Simulation summary

1. m-hafnia, aluminum–hydrogen defect pair (Al_Hf–H_i), charge -1, spin 1/2, about C1 symmetry, nucleus: Hf with 7 O at 2.06 to 2.28 Å, 3.27 Å from the atom with the most spin: r2SCAN on HSE06 geometries (remark: hardly checked against measurements for such a metal; this charge is never the stable one; the orbital term is left out, and may be large; the isotropic part lacks core polarization) isotropic component of the ¹⁷⁷Hf hyperfine tensor -14.1 MHz, axial hyperfine constant b of hafnium-177 with A∥ = a + 2b 2.22 MHz